[DFT-HSE06] dehydroxylated pyrophyllite (Al2Si4O11) (space group P-1), interstitial Al: (3+/2+) thermodynamic transition level above the valence band edge = 1.59 eV, (3+/2+) thermodynamic transition level below the conduction band edge = 4.53 eV, (2+/+) thermodynamic transition level above the valence band edge = 1.68 eV, (2+/+) thermodynamic transition level below the conduction band edge = 4.44 eV, (+/0) thermodynamic transition level above the valence band edge = 5.10 eV, donor ionization energy (+/0) = 1.02 eV
[r2SCAN+rVV10] Sr3SiO (space group Pnma), neutral missing O atom (v_O), O-rich: E_form = 7.1 eV
[DFT-HSE06] SrTeO4 (space group Pbcn), interstitial Sr (remark: further charges may be stable): (2+/0) thermodynamic transition level above the valence band edge = 3.18 eV, (2+/0) thermodynamic transition level below the conduction band edge = 1.14 eV
[PBE0] beta-Ga2O3 (space group C2/m), pair made of C replacing O and Ca replacing Ga (C_O–Ca_Ga) (remark: the host may rearrange around C_O–Ca_Ga(+3); C_O–Ca_Ga(+3) may not be converged; the host may rearrange around C_O–Ca_Ga(+1)): (3+/+) thermodynamic transition level above the valence band edge = 2.86 eV
[r2SCAN+rVV10 with HSE06 band edges] Sc2GeSe4 (space group Fd-3m), Ge on Se's site: unpaired electron number in the q = +1 state = 1, unpaired electron number in the q = 0 state = 0.00, unpaired electron number in the q = -1 state = 1, unpaired electron number in the q = -2 state = 0.00
[r2SCAN with HSE06 band edges] Sc2TeO6 (space group P42/mnm), Te on the Sc site (Te_Sc), in the growth that favours it most (remark: further charges may be stable): formation energy (charge +3, Fermi level at VBM) = -4.63 eV, formation energy (charge +2, Fermi level at VBM) = -2.63 eV, formation energy (charge +1, Fermi level at VBM) = -1.10 eV
[DFT-r2SCAN] α-Zn2V2O7 (space group C2/c), (001) surface, ending in Zn over O: average surface stress (f_xx + f_yy)/2 (positive in tension) = -1.4 N/m
[DFT-HSE06] HfO2 (space group Pca21), pair made of Al replacing Hf and Y replacing Hf (Al_Hf–Y_Hf) (remark: the host may rearrange around Al_Hf–Y_Hf(+2); shallow levels aren't counted): highest charge state in which the defect is stable = 2 e